Simulation summary

Calculations on S substituting for Ni at the coincidence interface of Si-terminated NiSi2(111) with Ti-terminated TiN(111) (interfacial solute density of one atom per 0.88 nm², 7:12 surface cells in coincidence at 10.9°, TiN side strained by -2.8% and -2.8%) with DFT (r2SCAN) (remark: not checked against measurements; an idealized interface, with no sites tried inside the TiN; the conductor would break within itself first) yield a surface segregation energy of a substitutional solute from bulk NiSi2 onto the NiSi2 fracture surface (< 0 when bound) of -3.72 eV.